Calculated properties

Formula & Symmetry & Case & Theory & Remark & Mean electron effective mass [electron masses] \\
\hline
Mg$_{2}$GeSiN$_{4}$ & Pc & - & DFT (LDA) & - & 0.30 \\
InAlO3 & Cc & +1.5% uniaxial strain along [010] & PBE+D3 & - & 0.38 \\
orthorhombic TaLaO$_{4}$ & - & (001) biaxial strain, ε = -3.6% & DFT-PBE & doubtful & 2.36 \\
SrCaMoWO8 & I-4 & +3% biaxial strain in the (001) plane & DFT-PBEsol & doubtful & 2.69 \\
SnZnF$_{6}$ & Pm & +2% (100) biaxial strain, out-of-plane dimension fixed & revPBE+D3 & - & 0.49 \\
beta-Ge3N4 & P63/m & -1% biaxial strain in the (0001) plane & DFT-PBE & - & 0.24 \\
ZnMgSe$_{2}$ & R3m & - & GLLB-SC & - & 0.16 \\
TiWO5 & I4mm & at 8 GPa & DFT-PBEsol & doubtful & 0.36 \\
SnGeSi$_{10}$ & Cm & (100) biaxial strain, ε = -2% & DFT-r2SCAN & doubtful & 0.31 \\
orthorhombic SnSrO$_{3}$ & Pnma & +2% strain along the [010] axis, no transverse cell relaxation & revPBE+D3(BJ) & - & 0.40 \\
AlInPAs & Pm & uniaxial [010] strain of +3% & DFT-r2SCAN & - & 0.13 \\
AlGaS$_{3}$ & Cc & (001) biaxial strain, ε = +0.75% & GLLB-SC & - & 0.40 \\